Task: estimate the r2SCAN result for a Be-on-Ga substitution in ordered Ga0.75Al0.25P (P-43m) (atomically ordered alloy).
Answer: distance from the Be atom to its nearest neighbour, P (charge -1) 2.21 Å and displacement of the Be atom from the lattice site (charge -1) 0.01 Å